First-principles data

Compound; Symmetry; Case; Functional; Result
(11-20) C2 Nb1 V2 surface; R-3m; film 9.0 angstroms in thickness; HSE06 hybrid DFT; density of states within about 0.2 eV of the Fermi level 0.453 states/eV per atom
Ga1 Ge7 Zr4; C2; hafnium dopant on a zirconium site (HfZr) (next to 10 Ge), 1 out of 16; TM; density of states within about 0.4 eV of the Fermi level 0.237 states/eV per atom
Mg3Y3IrZn2; P-62m; (10-10) surface, 12.3 Å film; DFT (PBEsol); work function 3.10 eV
RuPdP; F-43m; -; HSE06 hybrid DFT; "density of states within about 0.2 eV of the Fermi level 0.303 states/eV per atom; mean Fermi velocity 9.195 10⁵ m/s"
KAgF3; Pnma; (100) surface, 6.2 Å film; DFT (PBEsol); work function 6.12 eV
Bi2 O2 Te1; I4/mmm; platinum dopant on a bismuth site (PtBi), 1 out of 10; DFT (PBEsol); substitution energy 1.73 eV
Bi1 Ni1 Sn1; R-3m; -; SevenNet-l3i5 (machine-learned potential); "elastic constant C44 3.96 GPa; Poisson's ratio (Hill average) 0.402; longitudinal speed of sound in a polycrystal 2.315 km/s; transverse speed of sound in a polycrystal 0.935 km/s; elastic Debye temperature 109.7 K"
Al2 As1 In2 Sb3; P3m1; -; PBEsol0; "calculated widest gap near the Fermi level 0.925 eV; calculated gap between filled and empty levels 0.925 eV"
La2NiZn3; Pmm2; Ga substituting for Zn (next to 1 Ni and 2 Zn), 1 in 12; BEEF-vdW; density of states within about 0.4 eV of the Fermi level 0.892 states/eV per atom
(001) S3 Sn1 Sr2 surface; C2/c; film 11.9 angstroms in thickness; r2SCAN meta-GGA; calculated band gap 2.31 eV
(001) orthorhombic LaYO3 surface; Pnma; film 11.7 angstroms in thickness; DFT (PBEsol); ionization potential 4.81 eV
KCdSbCl6; P312; (11-20) surface, 13.7 Å film; DFT (PBEsol); ionization potential 6.69 eV